Simulation summary

r2SCAN+rVV10 run on AsBF4Zn2 [Cc] finished: net magnetic moment = 0.0 μB/atom
r2SCAN run on BC2N [R3m] finished: net magnetic moment = 0.0 μB/atom
rev-vdW-DF2 run on BrGe2ISi2 [P2/m] finished: net magnetic moment = 0.0 μB/atom
r2SCAN run on MoPt2 intermetallic [Immm] finished: net magnetic moment = 0.0 μB/atom
r2SCAN run on Fe5IrB2 (iron iridium boride) [Amm2] finished: net magnetic moment = 1.8 μB/atom
r2SCAN run on Ba2Pb intermetallic [Fm-3m] finished: net magnetic moment = 0.0 μB/atom
HSE06 run on CdCsKSiTe4 [C2/c] finished: net magnetic moment = 0.0 μB/atom
HSE06 run on BMoO3 [P6_3/mmc] finished: net magnetic moment = 0.0 μB/atom
r2SCAN+rVV10 run on NaCa2N (sodium calcium nitride) [P-3m1] finished: net magnetic moment = 0.0 μB/atom
r2SCAN run on Ir2InSb (iridium indium antimonide) [P-6m2] finished: net magnetic moment = 0.0 μB/atom
HSE06 run on MgZnS2 (magnesium zinc sulfide) [Pmc2_1] finished: net magnetic moment = 0.0 μB/atom
r2SCAN+rVV10 run on SnPo [P63/mmc] finished: net magnetic moment = 0.0 μB/atom
r2SCAN run on B2Mg2O12TeZr2 [R3] finished: net magnetic moment = 0.0 μB/atom
r2SCAN run on O12Sc2Sn3Te [Cmmm] finished: net magnetic moment = 0.0 μB/atom
HSE06 run on BeCN2 [Cmc21] finished: net magnetic moment = 0.0 μB/atom
r2SCAN run on LiAu2Tl [Pmma] finished: net magnetic moment = 0.0 μB/atom
r2SCAN run on FePdP (iron palladium phosphide) [P4/nmm] finished: net magnetic moment = 0.0 μB/atom
r2SCAN run on Sc2CoBe3 intermetallic [R-3m] finished: net magnetic moment = 0.1 μB/atom
r2SCAN run on ThZr2Pd intermetallic [Cmcm] finished: net magnetic moment = 0.0 μB/atom
r2SCAN run on beryllium tetraboride (BeB4) [Pnma] finished: net magnetic moment = 0.0 μB/atom
r2SCAN run on Ti2VTc [Fm-3m] finished: net magnetic moment = 0.0 μB/atom
r2SCAN run on ScVCrSn [F-43m] finished: net magnetic moment = 0.0 μB/atom
r2SCAN+rVV10 run on S2Sc4Se3 [R-3m] finished: net magnetic moment = 0.0 μB/atom
r2SCAN+rVV10 run on Sr2RuPbC24H24Cl8 [P-1] finished: net magnetic moment = 0.0 μB/atom
r2SCAN run on DyHf3Ir2 [Pmc21] (remark: 4f moments left out) finished: net magnetic moment = 0.0 μB/atom
r2SCAN run on TiNb6MoC8 (titanium niobium molybdenum carbide) [Fm-3m] finished: net magnetic moment = 0.0 μB/atom
r2SCAN+rVV10 run on Cs7Tl6In5 intermetallic [R3c] finished: net magnetic moment = 0.0 μB/atom
r2SCAN run on Mn5Si3-type Si3Zr5 [P6_3/mcm] finished: net magnetic moment = 0.0 μB/atom
r2SCAN run on KAl2SnBi3 intermetallic [R3m] finished: net magnetic moment = 0.0 μB/atom
r2SCAN run on La3PdGa3Si2 (lanthanum palladium gallium silicide) [P-62m] finished: net magnetic moment = 0.0 μB/atom
r2SCAN run on Ni15O16 [P-1] finished: net magnetic moment = 0.0 μB/atom
r2SCAN+rVV10 run on SrMgH4 (strontium magnesium hydride) [Cmc2_1] finished: net magnetic moment = 0.0 μB/atom